Calculated properties

NbGe2 [I4/mmm]
functional: BEEF-vdW
remark: without LO-TO splitting
top optical phonon: 211 cm⁻¹

ScInAl2N4 [P2/m], +1% biaxial strain in the (001) plane
functional: HSE06+BSE
refractive index at 589 nm with excitons: 2.688

RaMgAsH [P3m1]
functional: PET-MAD-S 1.6 (machine-learned potential)
volume: 24.6 Å³ per atom

tetragonal barium beryllium phosphide BaBe2P2 [#139]
functional: mBEEF
energy of formation: -0.85 eV per atom

orthorhombic Sm-Ir-Pt compound SmIrPt [#74]
functional: HSE
net moment: 1.75 μB per atom

rhombohedral ordered AlP0.2As0.6Sb0.2 [#160]
functional: GGA-PBEsol
remark: without LO-TO splitting
top optical phonon: 427 cm⁻¹

rhombohedral ordered Mg0.25Cd0.75S [#160]
functional: GGA-PBEsol
lowest optical phonon at the zone centre (negative if imaginary): 33.84 cm⁻¹

LaNi2Al3 [P6/mmm]
functional: HSE
calculated band gap: 0.00 eV